First-principles data

HSE06 run on vacant O site in amorphous Sn–Zn oxide (Sn:Zn = 1:2), mean over 5 sites with 1 Sn + 3 Zn around the O site (remark: a learned potential made the glass; not checked against measurements) finished: lowest single-hop barrier, charge +2, vacancy moving = 0.36 eV